Calculated properties

We ran DFT-r2SCAN on Ac3SiS2 in Pmma, #51 and found that its shear modulus is 37 GPa and its Young's modulus is 93 GPa.
We ran DFT-r2SCAN on CaPoO3 in Pnma and found that its shear modulus is 40 GPa and its Young's modulus is 102 GPa.
When Mg2Cu in Fddd, #70 is calculated with DFT-r2SCAN, the shear modulus is 33 GPa and the Young's modulus is 83 GPa.
We ran DFT-r2SCAN on Hf9ZrInGa3C6Sb in P3m1, #156 and found that its shear modulus is 87 GPa and its Young's modulus is 217 GPa.
When Mg5PtV12O36 in P-1, #2 is calculated with DFT-r2SCAN, the shear modulus is 36 GPa and the Young's modulus is 90 GPa.
When Ru2HfGe in Fm-3m, #225 is calculated with DFT-r2SCAN, the shear modulus is 113 GPa and the Young's modulus is 291 GPa.
When CsNb16Si4Te8Se8 in P4/m is calculated with r²SCAN+rVV10, the shear modulus is 18 GPa and the Young's modulus is 45 GPa.
When Li3CuGa4Si8O24 in P1, #1 is calculated with DFT-r2SCAN, the shear modulus is 69 GPa and the Young's modulus is 172 GPa.
We ran DFT-r2SCAN on ScHfTi2N4 in C2/m, #12 and found that its shear modulus is 187 GPa and its Young's modulus is 453 GPa.
We ran DFT-r2SCAN on KTaN2 in R3 and found that its shear modulus is 21 GPa and its Young's modulus is 51 GPa.
When LaPrSn6 in P4/mmm, #123 is calculated with DFT-r2SCAN, the shear modulus is 25 GPa and the Young's modulus is 66 GPa.
When AgAuSc2O4 in Pbcm is calculated with r²SCAN+rVV10, the shear modulus is 43 GPa and the Young's modulus is 116 GPa.
We ran r²SCAN+rVV10 on HfWMoC2N2H2 in P3m1, #156 and found that its shear modulus is 100 GPa and its Young's modulus is 242 GPa.
We ran DFT-r2SCAN on Hf2As in Pnnm, #58 and found that its shear modulus is 75 GPa and its Young's modulus is 193 GPa.
When Cs8Ta5V3N16 in P-43m, #215 is calculated with DFT-r2SCAN, the shear modulus is 41 GPa and the Young's modulus is 108 GPa.
We ran DFT-r2SCAN on Nb4CN4 in I4/m, #87 and found that its shear modulus is 152 GPa and its Young's modulus is 382 GPa.